First-principles data

[r2SCAN+rVV10] otherwise chlorine-terminated Si(001)-2×1 surface, reaction SiH3Cl(g) → SiH2Cl* + H* (dissociative adsorption) at the two atoms of one dimer (bare Si and bare Si), 2.36 nm² cell: vibrational zero-point contribution to the energy barrier from the adsorbed state = -0.03 eV, ZPE contribution to the barrier height measured from the separated reactants = 0.00 eV, ZPE correction to the pre-reaction adsorption energy = 0.03 eV, zero-point correction to the reaction energy (from the separated reactants to the product) = 0.05 eV